Calculated properties

Q: What does r2SCAN give for Sn₈Te₇Se [R3m]?
A: The volume is 32.4 Å^3/atom.